Simulation summary

With r²SCAN shifted to the HSE06 gap, we obtain for alpha-ThP<sub>2</sub>O<sub>7</sub> a n(0) of 1.54, an electronic dielectric constant of 2.37, an index of refraction at 589 nm of 1.55, an Abbe number (ν<sub>d</sub>) of 64, a direct optical absorption onset E<sub>onset</sub> at 1 μm⁻¹ of 7.64 eV and a calculated optical absorption onset relative to E<sub>g</sub> of 0.29 eV.

Calculations on CsAgCl<sub>4</sub> (C2/c) with r²SCAN+rVV10 shifted to the HSE06 gap yield a n(0) of 2.12, an electronic dielectric constant of 4.47, an index of refraction at 589 nm of 2.56, an optical anisotropy Δn in the long-wavelength limit of 0.380, a double refraction for 589 nm light of 0.701 and a direct optical absorption onset E<sub>onset</sub> at 1 μm⁻¹ of 2.23 eV.

With r²SCAN+rVV10 shifted to the HSE06 gap, we obtain for Rb<sub>3</sub>TbSb<sub>2</sub>Te<sub>6</sub> (C2/m) a n(0) of 3.15, an electronic dielectric constant of 9.91, an index of refraction at 589 nm of 5.25, an optical anisotropy Δn in the long-wavelength limit of 0.456, a double refraction for 589 nm light of 2.628 and a direct optical absorption onset E<sub>onset</sub> at 1 μm⁻¹ of 2.05 eV.

With r²SCAN shifted to the HSE06 gap, we obtain for Fr<sub>2</sub>RaNb<sub>2</sub>O<sub>7</sub> (C2/m) a n(0) of 2.05, an electronic dielectric constant of 4.21, an index of refraction at 589 nm of 2.10, an optical anisotropy Δn in the long-wavelength limit of 0.116, a double refraction for 589 nm light of 0.127 and an Abbe number (ν<sub>d</sub>) of 29.

With r²SCAN+rVV10 shifted to the HSE06 gap, we obtain for C<sub>5</sub>H<sub>6</sub>N<sub>4</sub>O (P2<sub>1</sub>/c) a n(0) of 1.84, an electronic dielectric constant of 3.38, an index of refraction at 589 nm of 1.91, an optical anisotropy Δn in the long-wavelength limit of 0.458, a double refraction for 589 nm light of 0.531 and an Abbe number (ν<sub>d</sub>) of 15.

Calculations on C34H24N6O10Zn2 (P-1) with r²SCAN+rVV10 shifted to the HSE06 gap yield a n(0) of 1.82, an electronic dielectric constant of 3.33, an index of refraction at 589 nm of 1.89, an optical anisotropy Δn in the long-wavelength limit of 0.481, a double refraction for 589 nm light of 0.563 and an Abbe number (ν<sub>d</sub>) of 15.

Calculations on Rb2TiP2 (Ibam) with r²SCAN+rVV10 shifted to the HSE06 gap yield a n(0) of 2.67, an electronic dielectric constant of 7.13, an index of refraction at 589 nm of 2.46, an optical anisotropy Δn in the long-wavelength limit of 1.053, a double refraction for 589 nm light of 1.103 and a direct optical absorption onset E<sub>onset</sub> at 1 μm⁻¹ of 1.14 eV.

With r²SCAN shifted to the HSE06 gap, we obtain for CoHC<sub>5</sub>O<sub>4</sub> (C2/m) a n(0) of 1.91, an electronic dielectric constant of 3.67, an index of refraction at 589 nm of 1.99, an optical anisotropy Δn in the long-wavelength limit of 0.423, a double refraction for 589 nm light of 0.499 and an Abbe number (ν<sub>d</sub>) of 15.